Simulation summary

A free-standing 2D crystal of MgCdCl4 (No. 12) (1-layer slab) was studied in optB86b-vdW (remark: doubtful: it includes the strain energy of another functional's geometry), where its E_form equals -1.60 eV atom⁻¹.